At the HISS level, CdZn₃Se₂Te₂ (P3m1, #156) shows a computed maximum gap around the Fermi energy of 1.250 eV and a computed gap between the highest occupied and lowest unoccupied levels of 1.250 eV.
At the optB88-vdW level, zincblende indium monophosphide shows a computed maximum gap around the Fermi energy of 0.612 eV and a computed gap between the highest occupied and lowest unoccupied levels of 0.612 eV. Experimentally, it has a band gap of 1.34 eV (zinc blende, 300 K).
According to PBEsol+U, SrLaFeSnO6 (Pc) (remark: not the ground state) has a computed maximum gap around the Fermi energy of 2.023 eV and a computed gap between the highest occupied and lowest unoccupied levels of 2.023 eV.
According to revPBE0, CsGeO₆I (P312, #149) has a computed maximum gap around the Fermi energy of 5.515 eV and a computed gap between the highest occupied and lowest unoccupied levels of 5.515 eV.
According to HSE12, antimony incorporated on the niobium sublattice (SbNb) in a sheet of NbSn₃S₈ (1 in 4) has a computed maximum gap around the Fermi energy of 0.935 eV and a computed gap between the highest occupied and lowest unoccupied levels of 0.580 eV.
At the GW (G₀W₀@r2SCAN) level, B₆P₅As (Cm, #8) shows a computed maximum gap around the Fermi energy of 1.867 eV and a computed gap between the highest occupied and lowest unoccupied levels of 1.867 eV.
At the r²SCAN level, Cd₅Zn₃S₇Se (P3m1, #156) shows a computed maximum gap around the Fermi energy of 1.198 eV and a computed gap between the highest occupied and lowest unoccupied levels of 1.198 eV.
According to optB88-vdW, a neutral Se vacancy (site 2 of 3) in In4Se3S (P-3m1) (48-atom cell) has a computed maximum gap around the Fermi energy of 0.564 eV and a computed gap between the highest occupied and lowest unoccupied levels of 0.564 eV.